Computed values

K2SCl6 (space group Fm-3m); PBEsol; conduction-band effective mass: 0.48 mₑ
LiCu2VSeS3 (space group Cm); HLE16; conduction-band effective mass: 3.37 mₑ
KCs4CuO2Se (space group P4/mmm); r²SCAN; conduction-band effective mass: 0.51 mₑ
NaPbTlBr6 (space group P312); PBEsol; conduction-band effective mass: 0.63 mₑ
SnPb3S2Se2 (space group Cm); AK13 (remark: doubtful); conduction-band effective mass: 0.28 mₑ
RbBa2TaO5 (space group Immm); HSE06; conduction-band effective mass: 1.43 mₑ
YHOSe (space group P2_1/m); r²SCAN; conduction-band effective mass: 1.51 mₑ
K3MoO3F3 (space group R3); PBEsol; conduction-band effective mass: 2.85 mₑ